## an O vacancy with added 2 H near the interface of orthorhombic HfO2(100) on amorphous SiO2, 0.7 Å into the orthorhombic HfO2 from interface 1
hybrid DFT (HSE06) results
remark: one site in one model; a lower state of another sort isn't counted; the passivant doesn't stay bonded at the defect; its depth differs with its charge; not checked against measurements
binding energy (positive if bound) relative to 2 separate atoms of interstitial H 6.1 Å into the orthorhombic HfO2 (Fermi level at the VBM of orthorhombic HfO2): 0.14 eV